Simulation summary

Within HSE06, the (100) surface of Sc4O4S3 [Amm2] (ending in half a plane of ScOS over ScO, from the bulk band edges) is found to have an ionization energy of 5.56 eV.

Within HSE06, the (100) facet of ordered Sc₀.₅Al₀.₅N [Pmc2₁] (terminated by ScN over AlN, from the bulk band edges) is found to have an ionization energy of 3.77 eV.

Within HSE06, the (0001) facet of Sc₂S₃ (scandium sesquisulfide) [R-3] (terminated by a half layer of Sc over 3 S, from the bulk band edges) is found to have an ionization energy of 4.76 eV.

The (101) facet of scheelite-type potassium pertechnetate (terminated by O over O, Tc and O, from the bulk band edges) was studied in r²SCAN, where its ionization energy equals 9.02 eV.

Within r2SCAN+rVV10, the (012) facet of BiN₂F₃ [P2₁/m] (terminated by Bi over NF, from the bulk band edges) is found to have an ionization energy of 7.52 eV.

The (110) facet of LiMn₂O₄ (lithium manganate) [C2/m] (terminated by Mn over Li, from the bulk band edges) was studied in HSE06, where its ionization energy equals 3.32 eV.

The (110) surface of Y3VO7 [C2221] (ending in O over 2 O, from the bulk band edges) was studied in r²SCAN, where its ionization energy equals 6.61 eV.

Within HSE06, the (110) facet of Mg₂ZnMoN₄ [I-42m] (terminated by a half layer of Mg over N, from the bulk band edges) is found to have an ionization energy of 6.18 eV.

The (01-120) surface of CdAl4Sb4S [R3m] (ending in half a plane of CdS over Al4Sb4, from the bulk band edges) was studied in r2SCAN+rVV10, where its ionization energy equals 4.96 eV.

Within r2SCAN+rVV10, the (20-1) facet of YAlSe₃ [Pm] (terminated by AlSe (out of AlSe₂) over Se, from the bulk band edges) is found to have an ionization energy of 6.38 eV.

Within r2SCAN+rVV10, the (010) facet of ordered Mg₀.₂₅Hg₀.₇₅Te [Pmn2₁] (terminated by Hg₂Te₂ over MgHgTe₂, from the bulk band edges) is found to have an ionization energy of 5.37 eV.

The (100) surface of Ba3SiO5 [I4/mcm] (ending in Ba over 2 O, from the bulk band edges) was studied in HSE06, where its ionization energy equals 4.02 eV.

Within r²SCAN, the (110) facet of tetragonal copper(II) chromite [I4₁/amd] (terminated by a half layer of Cu over 2 O, from the bulk band edges) is found to have an ionization energy of 5.05 eV.

Within HSE06, the (01-12) facet of SrCa₂V₂O₈ [R-3] (terminated by O over Ca, from the bulk band edges) is found to have an ionization energy of 7.63 eV.

Within r²SCAN, the (110) facet of pyrite platinum pernitride (terminated by PtN₂ (out of Pt₂N₂) over N, from the bulk band edges) is found to have an ionization energy of 5.31 eV.

The (210) facet of Rb₃BiSe₃ [P2₁3] (terminated by Bi over Rb, from the bulk band edges) was studied in r2SCAN+rVV10, where its ionization energy equals 4.27 eV.